When FeIn<sub>3</sub>Ti<sub>2</sub>O<sub>10</sub> (P2<sub>1</sub>) is calculated with r2SCAN+U (remark: without LO-TO splitting), the highest Γ-point phonon frequency is 858 cm-1.

When the (110) SmPtSi surface (I4<sub>1</sub>md) is calculated with r2SCAN meta-GGA, the specific surface energy is 1.36 J m-2.